hybrid DFT (HSE06) predicts that an iridium dopant on an indium site (Ir_In) in cubic In2O3 (lowest-energy structure taken separately for each charge) (remark: not checked against measurements) has a V_rel (q = +1, E_F = VBM) of -5.6 Å^3 and a trace of the relaxation volume tensor for q = +1, E_F at the CBM of 0.3 Å^3.

HSE06 at r2SCAN's lattice gives interstitial N in wurtzite ZnO [P63mc] (charge 0, Cs symmetry) a d(N–O) at the defect of 1.352 Å.

RPBE//rev-vdW-DF2 gives the bond scission of adsorbed O3 that gives O2* and O* on rhodium (111) (remark: it probably has a faster way to split; no saddle, as the path falls straight to the products; a reactant or product has no intact minimum) an E_max(proposed path) − E(gas-phase reactant) of -1.76 eV.

DFT (r2SCAN) gives an O atom (bonded to 1 In and 1 Ga; 3.59 Å from the defect) at interstitial H (charge -1; as H on metal; nearest metals Zn at 1.7 Å, In at 1.9 Å, Zn at 3.0 Å, Ga at 3.3 Å and Ga at 3.5 Å) in underdense amorphous InGaZnO4 of density 5.53 g/cm³ (remark: not checked against measurements; a learned potential made the glass; usually not the lowest form at this charge; without the cell's charged background, about 0.2 eV higher per unit of positive charge; with the core hole its sign may differ) an O 1s binding energy shift without final-state effects, relative to the O average in the defect-free film of -1.18 eV and an initial-state O 1s core-level shift (CLS) from the same atom's binding energy in the pristine structure of -0.10 eV.

DFT (r2SCAN) predicts that the 12 O atoms (those within 4 Å of the defect) at an O vacancy (charge +2; the missing O was bonded to 3 In and 1 Zn; nearest metals Zn at 2.1 Å, In at 2.2 Å, In at 2.3 Å, In at 2.3 Å and Ga at 3.4 Å) in amorphous In-Ga-Zn-O (In:Ga:Zn = 10:1:1) (remark: not checked against measurements; a learned potential made the glass; without the cell's charged background, about 0.2 eV higher per unit of positive charge) has a mean initial-state ΔE_B(O 1s) relative to the same atoms with no defect of 0.20 eV.

CCSD(T)//PBE0-D3(BJ) gives the gas-phase reaction cyclo[C(CHCH2)CHCHCHCHCH] → cyclo[C(CHCH)CHCHCHCHCH] + H (remark: not checked against measurements) a reaction enthalpy at 298 K of 463.2 kJ mol⁻¹.

LAK on r2SCAN geometries gives an O atom (bonded to 4 Zn; 2.92 Å from the defect) at an O vacancy holding one H (charge +1; as H on metal; the missing O was bonded to 2 Ga and 2 Zn; nearest metals Zn at 1.6 Å, Zn at 1.9 Å, Ga at 3.1 Å, Zn at 3.1 Å and Ga at 3.2 Å) in Ga-Zn-O in the amorphous phase (Ga:Zn at. ratio 1:1) (remark: such values missed their lab check; a learned potential made the glass; includes a lasting rearrangement of the glass) an oxygen-17 quadrupolar coupling C_Q of 1.76 MHz.

r2SCAN ΔSCF gives O on Ge's site in diamond-cubic Ge [Fd-3m] (at the measured lattice, charge -2, atom: O with 2 Ge at 1.82 to 1.83 Å, part of the defect) (remark: such values missed their lab check; one k-point can split like atoms by about 0.3 eV) an O 1s binding energy minus that of interstitial oxygen in charge state 0 of -0.44 eV, an initial-state contribution to the O 1s core-level shift relative to interstitial O in charge state 0 of -0.20 eV and a final-state relaxation contribution to the O 1s BE shift (reference: O interstitial at charge 0) of -0.24 eV.

r2SCAN+rVV10 gives a single Cu adatom at a B step (with a triangular microfacet), with Si in every second site of its edge, of Cu(111) (remark: this method missed its lab check on barriers; the added element's arrangement is assumed) a terrace hopping barrier, upper terrace of 0.112 eV, a diffusion barrier for hopping along the lower step edge of 0.529 eV, a step-edge crossing barrier for a downward hop, referenced to the adatom at the upper edge of 0.355 eV, an ESB for a descending hop (descent transition state relative to terrace transition state) of 0.344 eV, a step-down diffusion barrier via atomic exchange, relative to the upper-edge site of 0.187 eV and an Ehrlich–Schwoebel barrier for exchange (step-descent saddle energy minus terrace saddle energy) of 0.177 eV.

DFT (LDA) gives polar orthorhombic (Pca21) HfO2 with Y on 6.25% of the cation sites, Sc on 6.25% of the cation sites and compensating vacancies on 3.12% of the O sites (stress-free, one quasi-random Hf28Y2Sc2O62 cell, uniform polarization reversal through the tetragonal structure) (remark: not checked against measurements) a switching barrier E_b of 35.9 meV per formula unit, a ΔE(reversed − initial), same dopant site occupancy of 17.5 meV per formula unit and a P_s along c (ΔP/2) of 46.9 μC cm⁻².

rev-vdW-DF2//r2SCAN+rVV10 gives the reaction F(g) → F(surface) on (0001) surface of ruthenium with a quarter monolayer of oxygen in a (2×2) array of hcp hollows, following uptake of 4.0 fluorine atoms per square nanometer (surface area of 1.01 nm² per cell) (remark: r2SCAN+rVV10 missed its lab check) an average ΔE of reaction over the coverage range from zero to the present coverage of -4.15 eV.

r2SCAN+rVV10//rev-vdW-DF2 gives the carbon-depositing step CCO* → CO* + C* on the (211) face of iridium (remark: not checked against measurements) a reaction energy relative to isolated adsorbed species, without coadsorbate interactions of -1.23 eV.

r2SCAN with semicore states predicts that an O atom (bonded to 2 Ga and 1 Zn at 1.84 to 1.98 Å) in amorphous In-Ga-Zn-O (In:Ga:Zn = 1:2:1) (defect-free quenched configuration #4) (remark: such values missed their lab check; a learned potential made the glass) has an oxygen-17 quadrupolar coupling C_Q of 5.32 MHz.

CCSD(T)//ωB97X-D3(BJ) predicts that the gas-phase dissociative ionization e⁻ + Al(SiCl3)Cl2 → Al(SiCl3)Cl⁺ + Cl + 2 e⁻ (remark: not checked against measurements) has an E_th (thermochemical, 0 K) of 12.13 eV.

r2SCAN-D4//PBE0-D3(BJ) gives the gas-phase reaction Zr(SiH3)(OMe)3 → Zr(SiH3)(OMe)2 + OMe (remark: not checked against measurements) a bond dissociation enthalpy (BDE) at 298 K of 476.2 kJ mol⁻¹.

r2SCAN-D4//ωB97X-D3(BJ) predicts that the pre-reaction complex of the gas-phase ligand exchange SiCl(CH3)3 + AlH3 → SiH(CH3)3 + AlH2Cl (S = 0) (remark: not checked against measurements) has an enthalpy relative to the separated reactants at 298 K of -49.0 kJ mol⁻¹.

RPBE at r2SCAN's lattice predicts that a germanium dopant on an aluminum site neighboring interstitial hydrogen (Ge_Al–H_i) in alpha-Al2O3 [#167] (defect charge -1, C3 point symmetry) has a d(H–Ge) at the defect of 1.502 Å.

DFT (r2SCAN) gives diffusion of the pair of substitutional Cu and a vacancy on Ti sites in bulk rock-salt TiN (remark: not checked against measurements) a migration energy of 2.91 eV.

DFT (r2SCAN) gives an O atom (neighbours Ga at 1.80 Å (which has 3 O), In at 2.13 Å (6 O), In at 2.61 Å (6 O); 3.09 Å from the defect) at an O vacancy (charge +1; the missing O was bonded to 2 In and 2 Ga; nearest metals Ga at 1.8 Å, Ga at 1.9 Å, In at 2.2 Å, In at 2.4 Å and Ga at 3.5 Å) in amorphous In-Ga-Zn oxide (In:Ga:Zn = 3:2:1) (remark: a learned potential made the glass; this form is never the stable one in HSE06) a local s spin magnetization inside the PAW sphere of 0.005 electrons and a p-projected spin density integrated over the atomic PAW sphere of 0.069 electrons.

transition-state theory on CCSD(T)//PBE0-D3(BJ) predicts that the gas-phase reaction AlH2(OMe) → AlH + MeOH (remark: not checked against measurements) has a decadic logarithm of k∞ in s⁻¹ at a temperature of 200 °C of -19.3, a decadic logarithm of k∞ in s⁻¹ at a temperature of 300 °C of -13.5 and a decadic logarithm of k∞ in s⁻¹ at a temperature of 400 °C of -9.5.

HSE06 on r2SCAN geometries predicts that an O atom (bonded to 3 Ga; 3.26 Å from the defect) at interstitial H (charge +1; as a hydroxyl; nearest metals Ga at 2.4 Å, Ga at 2.5 Å, Ga at 2.6 Å, Ga at 2.7 Å and Ga at 3.2 Å) in amorphous Ga2O3 (remark: such values missed their lab check; a learned potential made the glass) has an oxygen-17 quadrupolar coupling C_Q of 7.36 MHz.

transition-state theory on HSE06-D3(BJ)//r2SCAN+rVV10 gives the reaction O-[C3H9Si]* + HfCpCl3 → O-Hf(C5H5)Cl2* + [C3H9Si]Cl (HfCpCl3 = trichloro(cyclopentadienyl)hafnium) at a full inhibitor layer of (dimethylamino)trimethylsilane (bound by SiMe3(NMe2) + H* → SiC3H9* + C2H7N; 2.8 per nm²), less one molecule per cell, on amorphous SiO2 with 4.1×10¹⁴ OH/cm² (1.45 nm² supercell, gas pressure 10 Pa) (remark: not checked against measurements; one patch of a glass that a learned potential made; the slab has a lower form; with estimated vibrations) a log10 of the site-normalised net rate (s⁻¹) at 150 °C, parallel reactions not considered of -16.7, a log10 of the site-normalised net rate (s⁻¹) at 250 °C, parallel reactions not considered of -13.9 and a log10 of the site-normalised net rate (s⁻¹) at 350 °C, parallel reactions not considered of -11.9.

rev-vdW-DF2 gives adsorbed SiFCH3 on Si-terminated TaSi2(10-12) (remark: this method missed its lab check) a formation energy w.r.t. CH4(g) + SiH4(g) + HF(g) + H2(g) of -1.44 eV.

r2SCAN+rVV10 predicts that one Au atom on free-standing pristine monolayer 1T-SnS2 (where it lands) (remark: this method missed its lab check) has an out-of-plane distance from the centre plane of the sheet of 1.99 Å.